When S(F) (7-fold site) in rhombohedral strontium silver fluoride (SrAg6F8) [R-3] (1 in 16) is calculated with r²SCAN-L, the net spin magnetic moment per cell is 1 Bohr magnetons and the largest local spin magnetic moment μ_spin is 0.156 Bohr magnetons. When a neutral S vacancy (site 2 of 2) in TiS2 [I4/m] (36-atom cell) is calculated with vdW-DF (remark: doubtful: the moment doesn't fit the electron count, so bands are partly filled on this k-mesh), the net spin magnetic moment per cell is 0.724 Bohr magnetons and the largest local spin magnetic moment μ_spin is 0.387 Bohr magnetons. When Mg(i)^× in orthorhombic magnesium cadmium tin oxide (MgCd2SnO4) [Amm2] (32-atom cell) is calculated with r²SCAN+D3(BJ) (remark: doubtful), the net spin magnetic moment per cell is 0.224 Bohr magnetons and the largest local spin magnetic moment μ_spin is 0.017 Bohr magnetons. We ran r²SCAN+rVV10 on Ta(Nb) in cubic ZrNbMn2 intermetallic [Fm-3m] (1 in 8) (remark: doubtful) and found that its net spin magnetic moment per cell is 4.298 Bohr magnetons. When a neutral Al vacancy (site 1 of 4) in GaAl4B3N8 [Cm] (32-atom cell) is calculated with PBEsol (remark: doubtful: the cell, or its vacuum, may be too small for this result), the net spin magnetic moment per cell is 1 Bohr magnetons and the largest local spin magnetic moment μ_spin is 0.411 Bohr magnetons. When O(i)^× in monoclinic yttrium zinc manganese oxide (Y2ZnMnO6) [C2/m] (40-atom cell) is calculated with r²SCAN+rVV10, the net spin magnetic moment per cell is 14 Bohr magnetons and the largest local spin magnetic moment μ_spin is 2.603 Bohr magnetons. When Si substituting for Sb (site 1 of 2) in Sb2S3 [P21/c] (1 in 16) is calculated with r²SCAN+D3(BJ), the net spin magnetic moment per cell is 1 Bohr magnetons and the largest local spin magnetic moment μ_spin is 0.252 Bohr magnetons. We ran LDA on P(In)^× (next to 2 P and 2 Sb) in orthorhombic In5AlP4Sb2 [Pmm2] (24-atom cell) and found that its net spin magnetic moment per cell is 0.003 Bohr magnetons and its largest local spin magnetic moment μ_spin is 0.001 Bohr magnetons. We ran PBEsol on H(i)^× in tetragonal K2MgCl2I2 [I4/mmm] (35-atom cell) and found that its net spin magnetic moment per cell is 1 Bohr magnetons and its largest local spin magnetic moment μ_spin is 0.696 Bohr magnetons. We ran LDA on Mg(Ga)^× (site 2 of 2) in monoclinic Mg3Ga2GeO8 [Cm] (28-atom cell) and found that its net spin magnetic moment per cell is 0.999 Bohr magnetons and its largest local spin magnetic moment μ_spin is 0.404 Bohr magnetons. We ran r2SCAN on Ir substituting for Si in alpha-quartz SiO2 [P3221] (1 in 9) and found that its net spin magnetic moment per cell is 1 Bohr magnetons and its largest local spin magnetic moment μ_spin is 0.452 Bohr magnetons. When Ag substituting for Cu in Mg5CuO6 [C2/m] (1 in 4) is calculated with r2SCAN (remark: doubtful: a missing or small moment may come from starting with too little spin, or none), the net spin magnetic moment per cell is 2 Bohr magnetons. We ran r²SCAN+rVV10 on Ca(Pd) in L12 FePd3 (1 in 24) (remark: doubtful) and found that its net spin magnetic moment per cell is 34.55 Bohr magnetons. We ran r2SCAN on V(Ge)^× in tetragonal Na2CdGeO4 [I-4] (40-atom cell) and found that its net spin magnetic moment per cell is 4 Bohr magnetons and its largest local spin magnetic moment μ_spin is 0.962 Bohr magnetons. We ran HLE17 on O(F) in trigonal rubidium zirconium fluoride (Rb2ZrF6) [P-3m1] (1 in 18) and found that its net spin magnetic moment per cell is 1.002 Bohr magnetons and its largest local spin magnetic moment μ_spin is 0.787 Bohr magnetons. When Li(Hf) in 1T-HfS2 (1 in 9) is calculated with r²SCAN+rVV10 (remark: doubtful: the moment doesn't fit the electron count, so bands are partly filled on this k-mesh), the net spin magnetic moment per cell is 1.849 Bohr magnetons and the largest local spin magnetic moment μ_spin is 0.197 Bohr magnetons. When Ba(Gd) in cubic gadolinium titanium oxide (Gd2Ti2O7) [Fd-3m] (1 in 8) is calculated with r2SCAN, the net spin magnetic moment per cell is 47.99 Bohr magnetons and the largest local spin magnetic moment μ_spin is 6.745 Bohr magnetons. We ran HISS on Rh(Co)^× in tetragonal Ti4RhCo intermetallic [P4/mmm] (24-atom cell) (remark: doubtful) and found that its net spin magnetic moment per cell is 1.752 Bohr magnetons and its largest local spin magnetic moment μ_spin is 1.645 Bohr magnetons. When Sb(S) in cubic beryllium cadmium sulfide (BeCd3S4) [P-43m] (1 in 16) is calculated with r²SCAN+rVV10, the net spin magnetic moment per cell is 1 Bohr magnetons and the largest local spin magnetic moment μ_spin is 0.208 Bohr magnetons. When Bi(S) in triclinic potassium magnesium copper sulfide (KMgCuS2) [P-1] (1 in 12) is calculated with PBEsol (remark: doubtful: it relaxed to a cell whose proportions differ from the given one's by over 8%), the net spin magnetic moment per cell is 1 Bohr magnetons and the largest local spin magnetic moment μ_spin is 0.158 Bohr magnetons. When a neutral As-on-Al antisite (site 1 of 5) in GaAl5As5Sb [P3m1] (48-atom cell) is calculated with r2SCAN, the net spin magnetic moment per cell is 0.000 Bohr magnetons and the largest local spin magnetic moment μ_spin is 0.000 Bohr magnetons. When N substituting for O (3-fold site) in SrMgS2O8 [R-3] (1 in 24) is calculated with BEEF-vdW, the net spin magnetic moment per cell is 1 Bohr magnetons and the largest local spin magnetic moment μ_spin is 0.546 Bohr magnetons. When Ge(Tl) in cubic palladium thallium fluoride (PdTl2F6) [Fm-3m] (1 in 8) is calculated with r2SCAN, the net spin magnetic moment per cell is 1 Bohr magnetons and the largest local spin magnetic moment μ_spin is 0.628 Bohr magnetons. When Bi substituting for Te in Mg2TeCl2 [R-3m] (1 in 7) is calculated with rVV10 (remark: doubtful: the moment doesn't fit the electron count, so bands are partly filled on this k-mesh), the net spin magnetic moment per cell is 0.556 Bohr magnetons and the largest local spin magnetic moment μ_spin is 0.126 Bohr magnetons.